Calculated properties

A neutral N vacancy (Vac_N) (next to 5 Ti and 1 V) in N4Ti6VZr (Amm2) (supercell of 24 atoms) was studied in r²SCAN, where its density of states N(E) averaged over approximately EF ± 0.4 eV equals 0.607 states/eV per atom.

Ge4N3P5 (R3) was studied in PBEsol+D3(BJ), where its density of states N(E) averaged over approximately EF ± 0.4 eV equals 0.213 states/eV per atom.

AgAuPd2Sn4 (P-3m1) was studied in BEEF-vdW, where its density of states N(E) averaged over approximately EF ± 0.4 eV equals 0.411 states/eV per atom.

Within r²SCAN, Cu3O5Sr2 (Immm) is found to have a density of states N(E) averaged over approximately EF ± 0.4 eV of 0.414 states/eV per atom.

Within WC, rutile-type IrO2 is found to have a density of states N(E) averaged over approximately EF ± 0.4 eV of 0.470 states/eV per atom.

Sr2Ir3CuGa4 (P-4m2) was studied in r²SCAN+SOC, where its density of states N(E) averaged over approximately EF ± 0.4 eV equals 0.444 states/eV per atom.

Within r²SCAN, CaMg6Y (P-6m2) is found to have a density of states N(E) averaged over approximately EF ± 0.4 eV of 0.645 states/eV per atom.

A neutral Hf vacancy in HfNi3Ge2 (P63/mmc) (36-atom cell) was studied in rVV10, where its density of states N(E) averaged over approximately EF ± 0.4 eV equals 0.595 states/eV per atom.